First-principles data

## Cu2 Nd1 O4 in C2/c, (010) face
r²SCAN results
remark: 4f levels left out
E$_{vac}$ − E$_{VBM}$: 4.56 eV

## ordered Na$_{0.5}$Li$_{0.5}$Hf$_{0.5}$Zr$_{1.5}$N$_3$ in P3$_1$12, no. 151, (2$\bar{1}$$\bar{1}$4) surface
PBEsol results
E$_{vac}$ − E$_{VBM}$: 4.00 eV

## Al$_2$TeSe$_2$ in Cc, no. 9, (010) surface
r²SCAN+rVV10 results
E$_{vac}$ − E$_{VBM}$: 5.80 eV

## PtSiS in P2$_1$3, no. 198, (100) surface
r²SCAN+rVV10 results
E$_{vac}$ − E$_{VBM}$: 5.69 eV

## RbCuThSeS2 in Cmcm, (010) surface
r²SCAN results
E$_{vac}$ − E$_{VBM}$: 2.81 eV

## CuPS$_2$ in C2/c, no. 15, (100) surface
r²SCAN+rVV10 results
E$_{vac}$ − E$_{VBM}$: 5.53 eV

## Tl$_2$Si$_2$Se$_5$ in Cmcm, no. 63, (110) surface
r²SCAN results
E$_{vac}$ − E$_{VBM}$: 4.66 eV

## Tl$_2$WO$_4$ (thallium(I) tungstate) in C222$_1$, no. 20, (001) surface
r²SCAN+rVV10 results
E$_{vac}$ − E$_{VBM}$: 5.82 eV

## SrO2 in I4/mmm, (001) surface
r²SCAN+U+rVV10 results
E$_{vac}$ − E$_{VBM}$: 5.11 eV

## ScAlGe$_3$O$_9$ in P$\bar{1}$, no. 2, (10$\bar{3}$) surface
r²SCAN results
E$_{vac}$ − E$_{VBM}$: 7.48 eV

## MgNi$_2$F$_6$ in P$\bar{3}$1m, no. 162, (10$\bar{1}$1) surface
r²SCAN+U+rVV10 results
E$_{vac}$ − E$_{VBM}$: 8.13 eV

## PrIrSi in P4/nmm, no. 129, (001) surface
r²SCAN results
remark: 4f levels left out
E$_{vac}$ − E$_{VBM}$: 2.56 eV